Simulation summary

Crystal; System; Method; Remark; Gibbs free energy change from the separated reactants to the product complex at 25 °C [kJ mol⁻¹]
Ge–O bond cleavage in GeCl(OH)2-OGeH3 (a cluster model of GeO2) by HF in aqueous solution; 3 additional explicit water molecules, 1 M etchant, associative mechanism; ωB97M-V/SMD//B3LYP-D4; this method missed its lab check; 8.7